Simulation summary

| compound | space group | case | method | remark | result |
|---|---|---|---|---|---|
| GaP | F-43m | interstitial Ni at the perfect screw dislocation, Burgers vector 1/2⟨110⟩, line along ⟨110⟩, core structure: glide set, reconstructed with a double period, one defect per 15.4 Å of line | r²SCAN | - | distance between nickel and its closest atom in the bulk, charge 0 2.26 angstrom; Löwdin partial charge of Ni in the bulk for the 0 charge state 0.52 e; relaxation volume Ω_rel in the bulk for charge state 0 6.0 Å3 |
| excess Ni atom in non-crystalline ZrSiO4 | - | charge +3, mean over cells' lowest sites | r²SCAN | this method missed its lab check; a learned potential made the glass; charge or spin leaves the guest in some cells; an electronic state is unsure | dNN of Ni 1.82 angstrom |